- hexagonal tantalum nitride (TaN) (P-6m2, no. 187), random distribution of Cl on the N sublattice, defect-to-lattice-site ratio 2.9:100, corresponding to 6% of the nitrogen positions: r²SCAN on PBEsol geometries density of states at the Fermi level 0.13 states/(eV atom)
- Ru(C6H6)(chd) adsorbed on Ru(0001) precovered with 7.5 H per nm², 1.59 nm² cell, chd: 1,3-cyclohexadiene: rev-vdW-DF2 (remark: this method missed its lab check on clean surfaces) adsorption energy (negative values indicate binding) -1.61 eV, change in adsorbate binding energy from the clean surface (positive = weakened, negative = strengthened) 0.15 eV
- gas-phase dissociation BCl2(NHtBu)⁺ → BCl2 + NHtBu⁺ (rearranged): ωB97M-V//ωB97X-D3(BJ) (remark: not checked against measurements) dissociation energy at 0 K 1.23 eV
- amorphous Al2O3 with 7.2 OH per nm², reaction C4H12NOSi* + H* → C4H13NOSi at a full inhibitor layer of bis(dimethylamino)dimethylsilane (bound by SiMe2(NMe2)2 + H* → SiC4H12N* + C2H7N; 1.8 per nm²), 1.11 nm² cell: ωB97M-V//r²SCAN+rVV10 (remark: r2SCAN+rVV10 missed its lab check on layers' densities and losses; one patch of a glass that a learned potential made; the slab has a lower form) reaction barrier 0.55 eV, heat of reaction at the DFT energy level (ΔE), to adsorbed products 0.39 eV, reaction energy with products at infinite separation 1.78 eV, product desorption energy 1.39 eV
- cubic magnesium oxide (MgO) (Fm-3m, no. 225), Sc on the Mg site, chemical potentials referenced to the elemental phases: r²SCAN with HSE06 band edges (remark: not checked against measurements) formation energy for E_F in the middle of the band gap -1.67 eV, defect charge state q (E_F at midgap) 1 e
- a-InGaZnO4 at a low density of 5.24 g/cm³, O atom (bonded to 1 In, 1 Ga and 2 Zn at 1.88 to 2.48 Å), pristine, quenched model 6: LAK on r²SCAN geometries (remark: such values missed their lab check; a learned potential made the glass; the sign means little, as η is near 1) oxygen-17 quadrupolar coupling C_Q 3.31 MHz
- the gas-phase dissociation CFCl2Br → CFClBr + Cl: B2GP-PLYP-D3(BJ)//ωB97X-D3(BJ) (remark: not checked against measurements) ΔE_diss(0 K) 3.08 eV
- conversion of the ring species cyclo[CH2CH2CH2CH2CH2CH2CH2CH2]* to cyclo[CH2CH2CH2CH2CH2CH2CH2CH]* with release of H* onto Rh(111): harmonic transition-state theory on rev-vdW-DF2 (remark: this method missed its lab check on barriers) base-10 logarithm of the forward reaction rate constant in s⁻¹ at 200 °C 7.1, base-10 logarithm of the forward reaction rate constant in s⁻¹ at 300 °C 8.1, base-10 logarithm of the forward reaction rate constant in s⁻¹ at 400 °C 8.9, log10 of the backward rate constant in site⁻¹ s⁻¹ at 300 °C and unit coverages 8.3, log10 of the reactive sticking probability at 300 °C -0.9
- AuCd-type MoPt: DFT-PBEsol (remark: not checked against measurements) ballistic conductance per unit area across the (111) plane 0.894 ×10¹⁵ S/m², average Sharvin conductance per unit area over all plane orientations 0.814 ×10¹⁵ S/m²
- polar orthorhombic (Pca21) HfO2 with Lu on 18.8% of the cation sites and compensating vacancies on 4.69% of the O sites, stress-free, one quasi-random Hf26Lu6O61 cell: r²SCAN+rVV10 (remark: the polar phase is strongly distorted; a more distorted form of the stress-free polar phase is lower) mean BEC of Lu 3.83 e, mean BEC of Hf 5.10 e, mean BEC of O -2.55 e
- gas-phase dissociative electron attachment e⁻ + GaH2(OiPr) → GaH(OiPr)⁻ + H: r²SCAN-D4//ωB97X-D3(BJ) (remark: not checked against measurements) thermodynamic threshold (T = 0 K) 1.77 eV
- 2H-aluminum nitride, Pt on the Al site, charge -3, atom: N with 3 Al at 1.79 to 1.80 Å, 2.5 Å from the defect: DFT-r2SCAN ground-state Bader charge of N -2.26 e, Δq_Bader(N) relative to the pristine bulk 0.14 e
- TiN(111), with a full layer of O in the places of the next N, and H on one O in three, inhibitor layer of bis(dimethylamino)dimethylsilane (bound by SiMe2(NMe2)2 + H* → SiC4H12N* + C2H7N), 1.62 nm² cell, 0.6 molecules per nm²: r²SCAN+rVV10 (remark: sensitive to the site; some protons have moved; this layer may not form) mean interatomic distance of the Si-O bonds to the surface 1.65 Å, mean Bader (QTAIM) charge of a molecule's largest adsorbed fragment 1.70 e, Δμ_z of the cell relative to the uninhibited surface, with z along the outward normal and positive meaning positive end outward 0.32 e Å
- (2×1)-reconstructed Si(100) surface with one H per dimer atom, to which 0.8 HF per nm² are then added, recoil ejection of F from the surface, T = 0 K, cell area A = 1.18 nm², outward recoil ⊥ surface, outermost F bound to 1 surface Si: r²SCAN molecular dynamics (remark: not checked against measurements) estimated outward kinetic energy E_k retained by the fluorine atom after ejection by a recoil of 7.33 eV 0.21 eV, estimated outward kinetic energy E_k retained by the fluorine atom after ejection by a recoil of 8.65 eV 1.83 eV
- zinc blende SiGe, Ge vacancy, an ordered alloy, charge -3, spin 1/2, about C2v symmetry, nucleus: Si with 3 Ge at 2.44 to 2.46 Å, 3.1 Å from the atom with the most spin, mean of 2 alike: PBEsol on HSE06 geometries (remark: a lower, rearranged state exists; the state is in doubt; rough, as it's sensitive to the k-mesh; the isotropic part lacks core polarization) A_iso(²⁹Si) 15.6 MHz, ²⁹Si anisotropic hyperfine parameter b (with A∥ = a + 2b) 0.02 MHz
- amorphous Ga2O3, Ga atom (neighbours O at 1.90, 1.90, 1.92 and 1.98 Å; H at 1.67 Å; nearest metal Ga at 2.74 Å; 1.67 Å from the defect) at an O vacancy holding two H (charge 0; as two H on metals; the missing O was bonded to 4 Ga; nearest metals Ga at 1.8 Å, Ga at 2.1 Å, Ga at 2.2 Å, Ga at 2.3 Å and Ga at 3.2 Å): DFT-r2SCAN (remark: such values missed their lab check; a learned potential made the glass) ⁷¹Ga QCC (C_Q) 12.1 MHz, quadrupolar asymmetry 0.49